{"compound": "one CH4 molecule on free-standing monolayer h-BN with a triangular nine-atom hole (six B and three N) whose 9 rim atoms each carry one H", "system": "at the transition state for passing through", "method": "HSE06-D3(BJ) on r²SCAN+rVV10 geometries", "calculated Γ-point energy gap E_g in a supercell with 96 sheet atoms [eV]": 5.43}